Simulation summary

We ran r2SCAN meta-GGA on orthorhombic C1 Fe2 Si1 Y1 in Cmcm (spin polarisation off) and found that its V/N is 12.9 Å³/atom.
When BaGe3 in P63/mmc is calculated with r²SCAN+rVV10, from the Fermi surface, the mean intraband plasma frequency is 5.81 eV.
We ran r2SCAN meta-GGA on tetragonal Ba2 Ge2 Mg1 in P4/mbm and found that its site magnetic moment (max.) is 0.06 μB, its μ_0M_s is 0.03 T, its modulus of the electron spin polarization P(E_F) is 57 % and its energy advantage of parallel spin alignment over the best alternative arrangement is 26 meV per magnetic atom.
We ran G0W0@r²SCAN on triclinic Al3 F13 In2 K2 in P-1 and found that its theoretical minimum direct gap minus fundamental gap from G0W0, excluding exciton binding is 0.10 eV.